{"formula": "O1-NiO₂", "case": "cobalt on the nickel site, sublattice concentration 1/18", "xc": "PBEsol", "remark": "doubtful", "calculated maximum gap around the Fermi energy [eV]": 0.396}
{"formula": "VMo₂C₂ (vanadium molybdenum carbide)", "sg": "No. 166", "case": "(11-20)-oriented surface, film 8.9 angstroms in thickness", "xc": "r2SCAN+SOC", "DOS near EF (about ±0.2 eV) [states/eV per atom]": 0.621}
{"formula": "MnAl₅ intermetallic", "sg": "No. 182", "xc": "PET-OMat-S (machine-learned potential)", "incompressibility [GPa]": 98}
{"formula": "MgRh₂Zn intermetallic", "sg": "No. 123", "case": "neutral antisite magnesium on the zinc sublattice, 32 atoms per supercell", "xc": "r2SCAN", "average outward displacement of the defect's nearest neighbors [Å]": 0.039, "maximum atomic displacement in the host lattice [Å]": 0.040}
{"formula": "Y₃CuO₆ (yttrium copper oxide)", "sg": "No. 2", "case": "(110)-oriented surface, film 11.5 angstroms in thickness", "xc": "r2SCAN", "E_vac − E_VBM [eV]": 5.81}
{"formula": "Nb₄Mo₃Cr intermetallic", "sg": "No. 123", "case": "(110)-oriented surface, film 9.0 angstroms in thickness", "xc": "PBEsol", "remark": "doubtful", "DOS near EF (about ±0.2 eV) [states/eV per atom]": 0.894}
{"formula": "Sc₄PdAg₃ intermetallic", "sg": "No. 123", "case": "(110)-oriented surface, film 4.7 angstroms in thickness", "xc": "PET-OMat-S (machine-learned potential)", "surface energy γ [J/m2]": 1.00}
{"formula": "Ni₄ZnAl intermetallic", "sg": "No. 12", "case": "(100)-oriented surface, film 11.5 angstroms in thickness", "xc": "r2SCAN", "vacuum work function [eV]": 4.40}
{"formula": "SrIn2Ge2O8", "sg": "P-3", "xc": "r2SCAN", "mass density [g cm⁻³]": 4.453, "nearest-neighbor distance averaged over all atoms [Å]": 1.844, "length of lattice vector a [Å]": 5.578, "c-axis lattice parameter [Å]": 8.172, "mean In–neighbor distance (4 nearest neighbors) [Å]": 2.048}
{"formula": "Sr2PdNiAs4", "sg": "Pm", "case": "Ag substituting for Pd, 1 in 4", "xc": "r2SCAN", "remark": "doubtful: the average over energy may be far from the value at the Fermi level itself, and can even change the other way", "DOS near EF (about ±0.4 eV) [states/eV per atom]": 0.399}
{"formula": "Nb4ZnAlC2", "sg": "P-6m2", "xc": "HSEsol", "DOS near EF (about ±0.4 eV) [states/eV per atom]": 0.366}
{"formula": "Zn₃Sr₄SF₁₃", "sg": "No. 189", "case": "middle impurity pair", "xc": "HSE06", "calculated maximum gap around the Fermi energy [eV]": 3.239, "calculated energy of the lowest unoccupied state relative to the highest occupied state [eV]": 1.606, "net spin magnetic moment per cell [μ_B]": 2, "highest spin magnetic moment among all atomic sites [μ_B]": 0.616}